PBE predicts that a (111) surface slab of Ag (elemental silver) (about 10 Å thick, with Sn for the outermost Ag) (remark: doubtful) has an average DOS within approximately ±0.2 eV of the Fermi level of 0.488 states/eV per atom.

PBE gives the (010) surface of TiPtSi₂ (space group Pmc2₁, no. 26) (6.6 Å film) (remark: doubtful) an average DOS within approximately ±0.2 eV of the Fermi level of 0.466 states/eV per atom.

r²SCAN predicts that the (100) surface of LuNi₂B₂C (lutetium nickel borocarbide) (space group I4/mmm, no. 139) (3.4 Å film) has an average DOS within approximately ±0.2 eV of the Fermi level of 0.487 states/eV per atom.

r²SCAN gives a (110) surface slab of CoCuAl₂ (about 10 Å thick, with In for the outermost Al) an average DOS within approximately ±0.2 eV of the Fermi level of 0.491 states/eV per atom.

PBE predicts that Mo (molybdenum) has an average DOS within approximately ±0.2 eV of the Fermi level of 0.625 states/eV per atom and a mean Fermi velocity ⟨v_F⟩ of 7.846 10⁵ m/s.

PBE gives the (101) surface of CsMn2P2 (space group I4/mmm) (7.4 Å film) an average DOS within approximately ±0.2 eV of the Fermi level of 0.438 states/eV per atom, a spin polarization near E_F of -52.08 % and a highest spin moment of any atom of 2.917 μB.

PBEsol gives the (010) surface of PtNiGeSi (space group Pmc2₁, no. 26) (11.8 Å film) an average DOS within approximately ±0.2 eV of the Fermi level of 0.472 states/eV per atom.

RPBE gives the (001) surface of AlGaP₂ (space group Pmmn, no. 59) (7.2 Å film) (remark: doubtful) an average DOS within approximately ±0.2 eV of the Fermi level of 0.256 states/eV per atom.